Relaxed structures from a DFT study of NO adsorbed on Al/Cu-terminated η2-CuAl(001) (axes b < c < a)

They can include metastable forms and reference structures, such as a clean host or a free molecule. Learned potentials proposed many of the starting structures, and made any amorphous part.

A slab (Al60Cu55NO), relaxed in rev-vdW-DF2 with the first 80 atoms held:
117
Lattice="11.861 0 0 -5.7262 10.3872 0 0 0 27.5" pbc="T T F"
Al 3.222 1.439 6
Cu 5.719 1.651 6.026
Al -0.295 3.516 6
Cu 2.202 3.728 6.026
Al 8.048 5.594 6
Cu -1.315 5.806 6.026
Al 4.531 7.671 6
Cu 7.028 7.883 6.026
Al 1.013 9.749 6
Cu 3.511 9.961 6.026
Al 8.217 1.863 6.053
Al 4.699 3.94 6.053
Al 1.182 6.018 6.053
Al -2.335 8.095 6.053
Al 6.008 10.173 6.053
Cu 1.074 1.818 7.314
Cu 9.417 3.895 7.314
Cu 5.9 5.973 7.314
Cu 2.382 8.05 7.314
Cu -1.135 10.128 7.314
Cu 10.333 1.429 7.399
Cu 6.815 3.507 7.399
Cu 3.298 5.584 7.399
Cu -0.219 7.662 7.399
Cu -3.737 9.739 7.399
Al 5.745 1.694 8.638
Al 2.228 3.772 8.638
Al -1.29 5.849 8.638
Al 7.054 7.926 8.638
Al 3.536 10.004 8.638
Al 2.954 0.985 8.86
Al -0.563 3.063 8.86
Al 7.78 5.14 8.86
Al 4.263 7.217 8.86
Al 0.745 9.295 8.86
Al 0.163 0.276 9.083
Al 8.507 2.353 9.083
Al 4.989 4.431 9.083
Al 1.472 6.508 9.083
Al -2.046 8.586 9.083
Cu 7.436 0.541 10.321
Cu 3.919 2.618 10.321
Cu 0.401 4.696 10.321
Cu -3.116 6.773 10.321
Cu 5.227 8.851 10.321
Cu 4.834 0.152 10.406
Cu 1.317 2.229 10.406
Cu -2.201 4.307 10.406
Cu 6.143 6.384 10.406
Cu 2.625 8.462 10.406
Al 9.552 0.107 11.668
Cu 0.189 0.319 11.694
Al 2.686 0.531 11.72
Al 6.035 2.185 11.668
Cu 8.532 2.397 11.694
Al -0.832 2.608 11.72
Al 2.517 4.262 11.668
Cu 5.015 4.474 11.694
Al 7.512 4.686 11.72
Al -1 6.34 11.668
Cu 1.497 6.551 11.694
Al 3.995 6.763 11.72
Al -4.518 8.417 11.668
Cu -2.02 8.629 11.694
Al 0.477 8.841 11.72
Cu 7.404 0.486 12.982
Cu 3.886 2.564 12.982
Cu 0.369 4.641 12.982
Cu -3.148 6.718 12.982
Cu 5.195 8.796 12.982
Cu 4.802 0.097 13.067
Cu 1.284 2.175 13.067
Cu -2.233 4.252 13.067
Cu 6.111 6.33 13.067
Cu 2.593 8.407 13.067
Al 0.214 0.362 14.305
Al 8.557 2.44 14.305
Al 5.04 4.517 14.305
Al 1.523 6.595 14.305
Al -1.995 8.672 14.305
Al 5.758 1.791 14.503
Al 2.279 3.841 14.532
Al -1.252 5.921 14.531
Al 7.113 7.99 14.525
Al 3.541 9.979 14.564
Al 4.328 7.232 14.746
Al 0.716 9.325 14.714
Al 2.974 1.028 14.76
Al -0.513 3.151 14.803
Al 7.81 5.169 14.755
Cu 7.601 0.893 15.943
Cu 10.25 1.301 15.876
Cu 6.776 3.321 16.119
Cu 3.235 5.46 16.084
Cu -0.288 7.521 16.084
Cu 5.48 9.268 16.096
Cu -3.824 9.586 16.106
Cu 4.196 3.047 16.175
Cu 0.69 5.152 16.189
Cu -2.849 7.177 16.194
Al 5.425 5.148 17.121
Al 1.926 7.265 17.138
Al -1.607 9.305 17.125
Cu 0.89 9.467 17.246
Al 0.499 0.885 17.337
Cu 3.005 1.131 17.273
Al 5.536 1.301 17.293
Cu -0.403 3.285 17.322
Al 2.035 3.369 17.29
Cu 7.889 5.226 17.279
Al -1.53 5.408 17.298
Cu 4.361 7.447 17.272
Al 6.834 7.534 17.301
Al 8.888 2.839 17.376
Al 3.406 9.85 17.491
N 9.724 1.219 18.002
O -0.753 1.45 18.566

A slab (Al60Cu55NO), relaxed in rev-vdW-DF2 with the first 80 atoms held:
117
Lattice="11.861 0 0 -5.7262 10.3872 0 0 0 27.5" pbc="T T F"
Al 3.222 1.439 6
Cu 5.719 1.651 6.026
Al -0.295 3.516 6
Cu 2.202 3.728 6.026
Al 8.048 5.594 6
Cu -1.315 5.806 6.026
Al 4.531 7.671 6
Cu 7.028 7.883 6.026
Al 1.013 9.749 6
Cu 3.511 9.961 6.026
Al 8.217 1.863 6.053
Al 4.699 3.94 6.053
Al 1.182 6.018 6.053
Al -2.335 8.095 6.053
Al 6.008 10.173 6.053
Cu 1.074 1.818 7.314
Cu 9.417 3.895 7.314
Cu 5.9 5.973 7.314
Cu 2.382 8.05 7.314
Cu -1.135 10.128 7.314
Cu 10.333 1.429 7.399
Cu 6.815 3.507 7.399
Cu 3.298 5.584 7.399
Cu -0.219 7.662 7.399
Cu -3.737 9.739 7.399
Al 5.745 1.694 8.638
Al 2.228 3.772 8.638
Al -1.29 5.849 8.638
Al 7.054 7.926 8.638
Al 3.536 10.004 8.638
Al 2.954 0.985 8.86
Al -0.563 3.063 8.86
Al 7.78 5.14 8.86
Al 4.263 7.217 8.86
Al 0.745 9.295 8.86
Al 0.163 0.276 9.083
Al 8.507 2.353 9.083
Al 4.989 4.431 9.083
Al 1.472 6.508 9.083
Al -2.046 8.586 9.083
Cu 7.436 0.541 10.321
Cu 3.919 2.618 10.321
Cu 0.401 4.696 10.321
Cu -3.116 6.773 10.321
Cu 5.227 8.851 10.321
Cu 4.834 0.152 10.406
Cu 1.317 2.229 10.406
Cu -2.201 4.307 10.406
Cu 6.143 6.384 10.406
Cu 2.625 8.462 10.406
Al 9.552 0.107 11.668
Cu 0.189 0.319 11.694
Al 2.686 0.531 11.72
Al 6.035 2.185 11.668
Cu 8.532 2.397 11.694
Al -0.832 2.608 11.72
Al 2.517 4.262 11.668
Cu 5.015 4.474 11.694
Al 7.512 4.686 11.72
Al -1 6.34 11.668
Cu 1.497 6.551 11.694
Al 3.995 6.763 11.72
Al -4.518 8.417 11.668
Cu -2.02 8.629 11.694
Al 0.477 8.841 11.72
Cu 7.404 0.486 12.982
Cu 3.886 2.564 12.982
Cu 0.369 4.641 12.982
Cu -3.148 6.718 12.982
Cu 5.195 8.796 12.982
Cu 4.802 0.097 13.067
Cu 1.284 2.175 13.067
Cu -2.233 4.252 13.067
Cu 6.111 6.33 13.067
Cu 2.593 8.407 13.067
Al 0.214 0.362 14.305
Al 8.557 2.44 14.305
Al 5.04 4.517 14.305
Al 1.523 6.595 14.305
Al -1.995 8.672 14.305
Al 5.801 1.775 14.522
Al 7.096 8.005 14.53
Al 3.576 10.069 14.544
Al 2.31 3.757 14.556
Al -1.335 5.9 14.559
Al -0.572 3.05 14.72
Al 0.788 9.365 14.746
Al 3.024 1 14.765
Al 7.779 5.22 14.782
Al 4.285 7.265 14.771
Cu 0.592 4.99 15.765
Cu -0.296 7.541 15.951
Cu 10.247 1.289 16.098
Cu 6.759 3.37 16.086
Cu 3.153 5.449 16.082
Cu -3.84 9.609 16.085
Cu 7.687 0.952 16.196
Cu 4.197 3.075 16.223
Cu 5.453 9.269 16.206
Cu -2.82 7.224 16.259
Al 0.593 1.038 17.127
Al 8.95 3.09 17.136
Al 5.43 5.15 17.108
Al -1.639 9.304 17.12
Cu 3.01 1.206 17.279
Al 5.504 1.269 17.292
Cu -0.504 3.257 17.292
Cu 7.974 5.311 17.305
Cu 4.257 7.314 17.296
Al 6.802 7.523 17.294
Cu 0.818 9.353 17.262
Al 3.238 9.518 17.283
Al 1.599 6.881 17.448
Al 2.077 3.548 17.511
Al -1.25 5.618 17.496
N 0.664 4.271 18.537
O 0.375 5.811 18.483

A slab (Al60Cu55NO), relaxed in rev-vdW-DF2 with the first 80 atoms held:
117
Lattice="11.861 0 0 -5.7262 10.3872 0 0 0 27.5" pbc="T T F"
Al 3.222 1.439 6
Cu 5.719 1.651 6.026
Al -0.295 3.516 6
Cu 2.202 3.728 6.026
Al 8.048 5.594 6
Cu -1.315 5.806 6.026
Al 4.531 7.671 6
Cu 7.028 7.883 6.026
Al 1.013 9.749 6
Cu 3.511 9.961 6.026
Al 8.217 1.863 6.053
Al 4.699 3.94 6.053
Al 1.182 6.018 6.053
Al -2.335 8.095 6.053
Al 6.008 10.173 6.053
Cu 1.074 1.818 7.314
Cu 9.417 3.895 7.314
Cu 5.9 5.973 7.314
Cu 2.382 8.05 7.314
Cu -1.135 10.128 7.314
Cu 10.333 1.429 7.399
Cu 6.815 3.507 7.399
Cu 3.298 5.584 7.399
Cu -0.219 7.662 7.399
Cu -3.737 9.739 7.399
Al 5.745 1.694 8.638
Al 2.228 3.772 8.638
Al -1.29 5.849 8.638
Al 7.054 7.926 8.638
Al 3.536 10.004 8.638
Al 2.954 0.985 8.86
Al -0.563 3.063 8.86
Al 7.78 5.14 8.86
Al 4.263 7.217 8.86
Al 0.745 9.295 8.86
Al 0.163 0.276 9.083
Al 8.507 2.353 9.083
Al 4.989 4.431 9.083
Al 1.472 6.508 9.083
Al -2.046 8.586 9.083
Cu 7.436 0.541 10.321
Cu 3.919 2.618 10.321
Cu 0.401 4.696 10.321
Cu -3.116 6.773 10.321
Cu 5.227 8.851 10.321
Cu 4.834 0.152 10.406
Cu 1.317 2.229 10.406
Cu -2.201 4.307 10.406
Cu 6.143 6.384 10.406
Cu 2.625 8.462 10.406
Al 9.552 0.107 11.668
Cu 0.189 0.319 11.694
Al 2.686 0.531 11.72
Al 6.035 2.185 11.668
Cu 8.532 2.397 11.694
Al -0.832 2.608 11.72
Al 2.517 4.262 11.668
Cu 5.015 4.474 11.694
Al 7.512 4.686 11.72
Al -1 6.34 11.668
Cu 1.497 6.551 11.694
Al 3.995 6.763 11.72
Al -4.518 8.417 11.668
Cu -2.02 8.629 11.694
Al 0.477 8.841 11.72
Cu 7.404 0.486 12.982
Cu 3.886 2.564 12.982
Cu 0.369 4.641 12.982
Cu -3.148 6.718 12.982
Cu 5.195 8.796 12.982
Cu 4.802 0.097 13.067
Cu 1.284 2.175 13.067
Cu -2.233 4.252 13.067
Cu 6.111 6.33 13.067
Cu 2.593 8.407 13.067
Al 0.214 0.362 14.305
Al 8.557 2.44 14.305
Al 5.04 4.517 14.305
Al 1.523 6.595 14.305
Al -1.995 8.672 14.305
Al 5.776 1.762 14.525
Al 2.282 3.843 14.519
Al 7.09 8.009 14.519
Al 3.58 10.064 14.525
Al -1.278 5.87 14.589
Al -0.526 3.086 14.732
Al 7.783 5.184 14.732
Al 2.982 1.033 14.752
Al 4.291 7.265 14.753
Al 0.778 9.351 14.754
Cu 7.662 0.923 16.132
Cu 10.213 1.292 16.067
Cu 6.753 3.335 16.067
Cu 3.235 5.439 16.083
Cu -0.285 7.55 16.082
Cu -3.833 9.614 16.083
Cu 4.162 3.055 16.173
Cu 0.659 5.151 16.162
Cu -2.842 7.218 16.162
Cu 5.492 9.275 16.173
Al 0.529 1.025 17.134
Al 5.469 5.113 17.134
Al 1.923 7.221 17.142
Al -1.64 9.325 17.142
Cu -0.572 3.268 17.196
Cu 7.964 5.231 17.196
Cu 3 1.168 17.264
Al 5.505 1.328 17.323
Al 1.948 3.41 17.318
Cu 4.4 7.346 17.265
Al 6.872 7.507 17.318
Cu 0.837 9.449 17.278
Al 3.331 9.617 17.323
Al -1.34 5.764 17.518
Al 8.674 2.636 17.558
N -2.245 4.231 18.039
O 9.108 3.37 19.151

A slab (Al60Cu55NO), relaxed in rev-vdW-DF2 with the first 80 atoms held:
117
Lattice="11.861 0 0 -5.7262 10.3872 0 0 0 27.5" pbc="T T F"
Al 3.222 1.439 6
Cu 5.719 1.651 6.026
Al -0.295 3.516 6
Cu 2.202 3.728 6.026
Al 8.048 5.594 6
Cu -1.315 5.806 6.026
Al 4.531 7.671 6
Cu 7.028 7.883 6.026
Al 1.013 9.749 6
Cu 3.511 9.961 6.026
Al 8.217 1.863 6.053
Al 4.699 3.94 6.053
Al 1.182 6.018 6.053
Al -2.335 8.095 6.053
Al 6.008 10.173 6.053
Cu 1.074 1.818 7.314
Cu 9.417 3.895 7.314
Cu 5.9 5.973 7.314
Cu 2.382 8.05 7.314
Cu -1.135 10.128 7.314
Cu 10.333 1.429 7.399
Cu 6.815 3.507 7.399
Cu 3.298 5.584 7.399
Cu -0.219 7.662 7.399
Cu -3.737 9.739 7.399
Al 5.745 1.694 8.638
Al 2.228 3.772 8.638
Al -1.29 5.849 8.638
Al 7.054 7.926 8.638
Al 3.536 10.004 8.638
Al 2.954 0.985 8.86
Al -0.563 3.063 8.86
Al 7.78 5.14 8.86
Al 4.263 7.217 8.86
Al 0.745 9.295 8.86
Al 0.163 0.276 9.083
Al 8.507 2.353 9.083
Al 4.989 4.431 9.083
Al 1.472 6.508 9.083
Al -2.046 8.586 9.083
Cu 7.436 0.541 10.321
Cu 3.919 2.618 10.321
Cu 0.401 4.696 10.321
Cu -3.116 6.773 10.321
Cu 5.227 8.851 10.321
Cu 4.834 0.152 10.406
Cu 1.317 2.229 10.406
Cu -2.201 4.307 10.406
Cu 6.143 6.384 10.406
Cu 2.625 8.462 10.406
Al 9.552 0.107 11.668
Cu 0.189 0.319 11.694
Al 2.686 0.531 11.72
Al 6.035 2.185 11.668
Cu 8.532 2.397 11.694
Al -0.832 2.608 11.72
Al 2.517 4.262 11.668
Cu 5.015 4.474 11.694
Al 7.512 4.686 11.72
Al -1 6.34 11.668
Cu 1.497 6.551 11.694
Al 3.995 6.763 11.72
Al -4.518 8.417 11.668
Cu -2.02 8.629 11.694
Al 0.477 8.841 11.72
Cu 7.404 0.486 12.982
Cu 3.886 2.564 12.982
Cu 0.369 4.641 12.982
Cu -3.148 6.718 12.982
Cu 5.195 8.796 12.982
Cu 4.802 0.097 13.067
Cu 1.284 2.175 13.067
Cu -2.233 4.252 13.067
Cu 6.111 6.33 13.067
Cu 2.593 8.407 13.067
Al 0.214 0.362 14.305
Al 8.557 2.44 14.305
Al 5.04 4.517 14.305
Al 1.523 6.595 14.305
Al -1.995 8.672 14.305
Al 2.27 3.851 14.53
Al -1.25 5.915 14.544
Al 7.11 8.008 14.522
Al 5.7 1.745 14.559
Al 3.619 9.989 14.556
Al 7.823 5.21 14.746
Al 0.736 9.282 14.72
Al 2.954 1.065 14.783
Al -0.541 3.11 14.771
Al 4.333 7.232 14.765
Cu 7.627 0.835 15.764
Cu 6.739 3.386 15.951
Cu 10.188 1.294 16.082
Cu 3.195 5.454 16.086
Cu -0.305 7.521 16.098
Cu -3.793 9.602 16.086
Cu 0.627 5.114 16.206
Cu -2.865 7.184 16.196
Cu 5.506 9.307 16.223
Cu 4.215 3.069 16.259
Al 0.604 0.995 17.107
Al 5.396 5.15 17.12
Al 1.902 7.27 17.127
Al -1.602 9.322 17.136
Cu 3.148 1.156 17.305
Cu -0.569 3.159 17.296
Al 1.976 3.368 17.295
Cu 7.852 5.198 17.263
Al -1.589 5.363 17.283
Cu 4.318 7.438 17.28
Al 6.813 7.502 17.292
Cu 0.805 9.49 17.292
Al 8.635 2.728 17.446
Al 5.787 1.464 17.496
Al 3.385 9.78 17.511
N 7.699 0.118 18.536
O 7.412 1.658 18.483
